Simulation summary

According to HSEsol, BaPtZn<sub>2</sub>Ga in I4mm has a density of states within about 0.2 eV of the Fermi energy of 0.362 states/eV per atom.
According to hybrid DFT (HSE06), Ba<sub>3</sub>SrSn<sub>8</sub> in Pmn2<sub>1</sub> has an enthalpy of formation of -0.6 eV atom⁻¹.